According to optB86b-vdW on r2SCAN geometries, Ti dissolved in cubic NiAl (nickel monoaluminide) (space group No. 221) (rich limits set by the pure elements or spontaneous vacancies, ignoring other compounds) (remark: the same calculation in r2SCAN missed its lab check; this route is in doubt) has an equilibrium activation energy of diffusion by Ni vacancies, from its most stable site (Ni-rich) of 6.28 eV, an equilibrium activation energy of diffusion by Al vacancies, from its most stable site (Ni-rich) of 2.50 eV, an equilibrium activation energy of diffusion by Ni vacancies, from its most stable site (Al-rich) of 3.09 eV and an equilibrium activation energy of diffusion by Al vacancies, from its most stable site (Al-rich) of 3.57 eV.